DFT results

PBEsol on rescaled r²SCAN geometries run on Ru (P6₃/mmc, #194), decohesion at a (0001) layer of aluminum atoms substituting for ruthenium, 15.79 Al atoms/nm² (1 per primitive in-plane cell), charge-neutral supercell, cleaved between atomic layers 2.13 Å apart (remark: the same calculation in r2SCAN missed its lab check) finished: change in the relaxed work of separation per Al atom (its segregation energy from the crystal to the new surface, negative if it embrittles) = -0.32 eV, relative change in the relaxed work of separation (from the pure crystal's) = -13.6 %